PBEsol+D3 predicts that tetragonal NaHS [No. 87] (ε$_{biax}$ = -2.4% in the (001) plane) has a strain energy per atom of 4.532 meV/atom and a mean biaxial stress (tension positive) of -1.745 GPa.

PET-MAD-S 1.6 (machine-learned potential) predicts that Fr2BaSrF6 [Fm-3m] (+1% biaxial strain in the (111) plane) has a strain energy per atom of 0.652 meV/atom and a mean biaxial stress (tension positive) of 0.427 GPa.

PET-OMAD-S (machine-learned potential) predicts that hexagonal CoCN$_{2}$ [No. 194] (ε$_{biax}$ = -1% in the (0001) plane) has a strain energy per atom of 1.062 meV/atom and a mean biaxial stress (tension positive) of -2.017 GPa.

r2SCAN-L gives cubic K$_{2}$HfTeO$_{6}$ [No. 225] (under uniaxial strain of -2.4% in the [001] direction) a strain energy per atom of 9.533 meV/atom and a tension-positive uniaxial stress of -9.775 GPa.

LDA predicts that CaWO4 [I41/a] (+1.5% biaxial strain in the (001) plane) has a strain energy per atom of 3.160 meV/atom and a mean biaxial stress (tension positive) of 2.965 GPa.

PBEsol gives trigonal Ba$_{3}$Zr$_{2}$PbO$_{9}$ [No. 164] (ε$_{biax}$ = -1.5% in the (0001) plane) a strain energy per atom of 5.802 meV/atom and a mean biaxial stress (tension positive) of -4.212 GPa.

Tersoff (force field) gives orthorhombic Si$_{3}$C [No. 44] (ε$_{biax}$ = -4.5% in the (001) plane) a strain energy per atom of 57.80 meV/atom and a mean biaxial stress (tension positive) of -14.51 GPa.

r2SCAN gives triclinic Na$_{3}$InI$_{2}$Cl$_{4}$ [No. 2] (ε$_{biax}$ = +2% in the (001) plane) a strain energy per atom of 2.144 meV/atom and a mean biaxial stress (tension positive) of 0.567 GPa.

GFN1-xTB (tight binding) predicts that monoclinic ordered Sn$_{0.5}$Ge$_{0.25}$Si$_{0.25}$ [No. 5] (uniaxial strain ∥ [100]: +2.4%, transverse dimensions constant) has a strain energy per atom of 5.251 meV/atom and a tension-positive uniaxial stress of 2.480 GPa.

PBEsol predicts that rhombohedral Ga$_{3}$Al$_{2}$P$_{2}$Sb$_{3}$ [No. 160] (shear strain of +6.75% between the [11$\bar{2}$0] and [1$\bar{1}$00] directions) has a strain energy per atom of 12.85 meV/atom and a σ$_{shear}$ of 2.444 GPa.

MS2 predicts that trigonal ScIn$_{2}$N$_{3}$ [No. 164] (ε$_{biax}$ = -1% in the (0001) plane) has a strain energy per atom of 3.637 meV/atom and a mean biaxial stress (tension positive) of -4.205 GPa.

PET-OMat-S (machine-learned potential) gives Pd2In3 [P-3m1] (+2% uniaxial strain along [11-20], other dimensions held) a strain energy per atom of 2.962 meV/atom and a tension-positive uniaxial stress of 2.240 GPa.

PET-OMat-S (machine-learned potential) gives hexagonal Mg$_{3}$BN$_{3}$ (ε$_{biax}$ = -1% in the (0001) plane) a strain energy per atom of 1.669 meV/atom and a mean biaxial stress (tension positive) of -2.147 GPa.

r2SCAN+D3(BJ) gives tetragonal GeO$_{2}$ (under uniaxial strain of +1% in the [110] direction) a strain energy per atom of 1.315 meV/atom and a tension-positive uniaxial stress of 4.510 GPa.

PET-MAD-S 1.6 (machine-learned potential) gives tetragonal MgScNO [No. 123] (under uniaxial strain of -1.2% in the [001] direction) a strain energy per atom of 1.560 meV/atom and a tension-positive uniaxial stress of -3.943 GPa.

vdW-DF-cx predicts that monoclinic LaCuSnS$_{3}$ [No. 11] (ε$_{biax}$ = +1% in the (001) plane) has a strain energy per atom of 0.849 meV/atom and a mean biaxial stress (tension positive) of 0.594 GPa.